Computed values

Compound & System & Functional & Remark & Result \\
\hline
outward diffusion of O at the TiN(100) surface & the most weakly bound atom of an adsorbed layer of 5.6 O atoms/nm² (4 per cell), with the others left on the surface, from its most stable site 2.15 to 4.3 Å deep to that up to 2.15 Å deep & r2SCAN+rVV10 on rescaled rev-vdW-DF2 geometries & not checked against measurements; metastable, as a structure with a displaced host atom lies over 1 eV lower; the saddle leads to a state with a displaced host atom; not the effective barrier, as the route passes a lower minimum that would trap the atom & energy of the saddle point relative to the starting site (without zero-point energy) 1.59 eV \\
amorphous In-Zn oxide (In:Zn = 1:5) & Zn atom (bonded to 4 O; 3.47 Å from the defect) at interstitial H (charge -1; as H on metal; nearest metals Zn at 1.6 Å, Zn at 1.6 Å, Zn at 2.6 Å, Zn at 2.7 Å and Zn at 2.9 Å) & r2SCAN meta-GGA & such values missed their lab check; a learned potential made the glass; the structure isn't a minimum in HSE06; usually not the lowest form at this charge; includes a lasting rearrangement of the glass & quadrupole coupling C_Q of ⁶⁷Zn 22.8 MHz; field-gradient asymmetry η 0.28 \\